Computed values

According to DFT (r2SCAN), a Ga vacancy with added H near the interface of amorphous SiO2 on β-Ga2O3(-201) (2.5 Å into the β-Ga2O3 from interface 1) (remark: one site in one model; a metastable level in HSE06; the same calculation in HSE06 missed its lab check) has an E(-1/-2) − EV(β-Ga2O3) of 0.98 eV.
At the TASK level, interstitial oxygen near the interface of amorphous Al2O3 on (-201) β-Ga2O3 (0.7 Å into the β-Ga2O3 from interface 1, bonded to 1 Al + 1 Ga + 1 O at charge +1, bonded to 3 Al at charge -2) (remark: one site in one model; a metastable level in HSE06; the defect moves or rebonds away from this site; its depth differs with its charge; the same calculation in HSE06 missed its lab check) shows an E(0/-1) − EV(β-Ga2O3) of 2.26 eV and an E(-1/-2) − EV(β-Ga2O3) of 2.29 eV.